DFT results

crystal & system & method & gallium–hydrogen distance for the bond that the reaction forms [angstrom] & Mayer bond index of the Ga-H bond that the reaction creates \\
\hline
reactant complex of the gas-phase ligand exchange SiH3N(CH3)2 + Ga(CH3)3 → SiH2(CH3)(N(CH3)2) + GaH(CH3)2 & spin-zero state & ωB97X-D3(BJ) & 3.28 & 0.00 \\